{"compound": "rhombohedral Fe7Ni", "space_group": "R-3m", "method": "PBEsol", "lattice parameter a [angstrom]": 3.961, "unit-cell parameter c [angstrom]": 19.42}
{"compound": "tetragonal YSc2In3N6", "space_group": "P4/mmm", "method": "r2SCAN", "lattice parameter a [angstrom]": 3.303, "unit-cell parameter c [angstrom]": 13.87}
{"compound": "monoclinic Ba2SrB2O6", "space_group": "C2/m", "method": "HSE06", "lattice parameter a [angstrom]": 9.786, "b-axis lattice constant [angstrom]": 5.474, "unit-cell parameter c [angstrom]": 6.948, "mass per unit volume [g/cm3]": 4.908, "avg. NN distance r_NN [angstrom]": 1.731, "cell angle beta (conventional cell) [°]": 119.2}
{"compound": "cubic Y2ZnIn", "space_group": "Fm-3m", "method": "r2SCAN", "lattice parameter a [angstrom]": 7.340, "mass per unit volume [g/cm3]": 6.013, "avg. NN distance r_NN [angstrom]": 3.178, "minimum distance between any two atoms [angstrom]": 3.178}
{"compound": "monoclinic Zr6N5", "space_group": "C2/m", "method": "r2SCAN", "lattice parameter a [angstrom]": 5.638, "b-axis lattice constant [angstrom]": 9.738, "unit-cell parameter c [angstrom]": 5.621}
{"compound": "MgLa2Zn3Ga4", "space_group": "C222", "method": "r2SCAN", "lattice parameter a [angstrom]": 6.122, "b-axis lattice constant [angstrom]": 6.134, "unit-cell parameter c [angstrom]": 10.79}
{"compound": "orthorhombic MgB4", "space_group": "Pnma", "system": "phosphorus substitutional on magnesium, site fraction 1/8", "method": "r2SCAN", "lattice parameter a [angstrom]": 5.458, "b-axis lattice constant [angstrom]": 4.374, "unit-cell parameter c [angstrom]": 7.506, "mean dopant-site bond length (CN = 5) [angstrom]": 2.349, "lattice volume change on a per-atom basis [%]": 0.896}
{"compound": "tetragonal Y4Ru3In", "space_group": "P4/mmm", "system": "gallium substitutional on indium, site fraction 1/4", "method": "r2SCAN", "lattice parameter a [angstrom]": 4.873, "unit-cell parameter c [angstrom]": 7.074, "mean dopant-site bond length (CN = 14) [angstrom]": 3.224, "lattice volume change on a per-atom basis [%]": -1.015}
{"compound": "monoclinic LiRuBi2O6", "space_group": "P2_1/c", "method": "r2SCAN", "remark": "not the ground state", "lattice parameter a [angstrom]": 5.414, "b-axis lattice constant [angstrom]": 5.864, "unit-cell parameter c [angstrom]": 9.380}
{"compound": "orthorhombic Fe3PtPdNi7", "space_group": "Pmm2", "method": "r2SCAN", "lattice parameter a [angstrom]": 3.609, "b-axis lattice constant [angstrom]": 3.619, "unit-cell parameter c [angstrom]": 10.79}
{"compound": "orthorhombic Pt5NiAs", "space_group": "Pmmm", "system": "germanium substitutional on arsenic, site fraction 1/4", "method": "PBEsol", "lattice parameter a [angstrom]": 3.858, "b-axis lattice constant [angstrom]": 3.852, "unit-cell parameter c [angstrom]": 7.143, "mean dopant-site bond length (CN = 8) [angstrom]": 2.524, "lattice volume change on a per-atom basis [%]": -0.130}
{"compound": "Cu2BiO4", "space_group": "C2/c", "system": "Si substituting for Bi, 1 in 4", "method": "r2SCAN", "lattice parameter a [angstrom]": 8.142, "b-axis lattice constant [angstrom]": 9.865, "unit-cell parameter c [angstrom]": 5.525, "mean dopant-site bond length (CN = 8) [angstrom]": 2.097, "lattice volume change on a per-atom basis [%]": -5.279}
{"compound": "rhombohedral LiAg2BiCl6", "space_group": "R3", "method": "r2SCAN", "lattice parameter a [angstrom]": 6.819, "unit-cell parameter c [angstrom]": 18.12}
{"compound": "filled skutterudite BaFe4Sb12", "system": "chromium substitutional on iron, site fraction 1/8", "method": "PBEsol", "lattice parameter a [angstrom]": 9.140, "mean dopant-site bond length (CN = 6) [angstrom]": 2.642, "lattice volume change on a per-atom basis [%]": 1.230}
{"compound": "monoclinic IrPtGe2Si2", "space_group": "C2/m", "method": "PBEsol", "lattice parameter a [angstrom]": 7.135, "b-axis lattice constant [angstrom]": 4.130, "unit-cell parameter c [angstrom]": 7.161, "mass per unit volume [g/cm3]": 9.844, "avg. NN distance r_NN [angstrom]": 2.513, "mean Pt–neighbor distance (8 nearest neighbors) [angstrom]": 2.536}
{"compound": "orthorhombic NbMo2Si6", "space_group": "C222", "system": "vanadium substitutional on molybdenum, site fraction 1/8", "method": "r2SCAN", "lattice parameter a [angstrom]": 4.685, "b-axis lattice constant [angstrom]": 8.052, "unit-cell parameter c [angstrom]": 6.511, "mean dopant-site bond length (CN = 10) [angstrom]": 2.612, "lattice volume change on a per-atom basis [%]": -0.371}
{"compound": "cubic KF", "space_group": "Pm-3m", "method": "HSE06", "lattice parameter a [angstrom]": 3.226}
{"compound": "Co3PtNi2", "system": "thin (001)-oriented layer, thickness ≈ 10 Å", "method": "PBEsol", "lattice parameter a [angstrom]": 3.589, "b-axis lattice constant [angstrom]": 3.589, "avg. NN distance r_NN [angstrom]": 2.458, "thickness excluding van der Waals radii [angstrom]": 8.744}
{"compound": "tetragonal ZrTiSn", "space_group": "I4/mmm", "method": "r2SCAN", "lattice parameter a [angstrom]": 4.041, "unit-cell parameter c [angstrom]": 15.53, "mass per unit volume [g/cm3]": 6.751, "avg. NN distance r_NN [angstrom]": 2.893, "minimum distance between any two atoms [angstrom]": 2.858}
{"compound": "rhombohedral PdTe", "space_group": "R3m", "method": "r2SCAN", "lattice parameter a [angstrom]": 11.19, "unit-cell parameter c [angstrom]": 3.770}
{"compound": "orthorhombic HfPtSi", "space_group": "Pnma", "system": "bismuth substitutional on hafnium, site fraction 1/8", "method": "r2SCAN", "lattice parameter a [angstrom]": 6.605, "b-axis lattice constant [angstrom]": 3.946, "unit-cell parameter c [angstrom]": 7.571, "mean dopant-site bond length (CN = 15) [angstrom]": 3.116, "lattice volume change on a per-atom basis [%]": 2.764}
{"compound": "Y6In2C", "space_group": "Fm-3m", "system": "N substituting for C, 1 in 4", "method": "r2SCAN", "lattice parameter a [angstrom]": 9.785, "mean dopant-site bond length (CN = 6) [angstrom]": 2.373, "lattice volume change on a per-atom basis [%]": -0.750}
{"compound": "HfTi2VO8", "system": "thin (001)-oriented layer, slab thickness of about 10 Å, surface indexed in the ordered cell", "method": "PBEsol", "lattice parameter a [angstrom]": 5.974, "b-axis lattice constant [angstrom]": 6.534, "avg. NN distance r_NN [angstrom]": 1.873, "thickness excluding van der Waals radii [angstrom]": 9.132}
{"compound": "triclinic La8AgGa2", "space_group": "P-1", "method": "PBEsol", "lattice parameter a [angstrom]": 5.110, "b-axis lattice constant [angstrom]": 6.995, "unit-cell parameter c [angstrom]": 9.723}